Computed values

1. m-HfO2, gold-on-hafnium substitution (Au_Hf), net spin 1 μB at charge 0 and 0 μB at charge -1: DFT-HSE06 (remark: one charge is never the lowest (negative U); from an extrapolated curve; such barriers missed their lab check, and real ones can be far lower) non-radiative electron-capture barrier by Marcus theory, starting from charge state 0 1.95 eV